{"formula": "Pt2TaTe6", "sg": "C2/m", "xc": "r2SCAN+rVV10", "mean distance between the platinum site and the 6 closest atoms [angstrom]": 2.712}
{"formula": "PtZrTiSe6", "sg": "Cm", "xc": "r2SCAN+rVV10", "mean distance between the platinum site and the 6 closest atoms [angstrom]": 2.541}
{"formula": "Zr2PtS4Se2", "sg": "Cm", "xc": "r2SCAN+D3(BJ)", "mean distance between the platinum site and the 6 closest atoms [angstrom]": 2.489}
{"formula": "PtSn3S6Se2", "sg": "C2", "xc": "PBEsol", "mean distance between the platinum site and the 6 closest atoms [angstrom]": 2.427}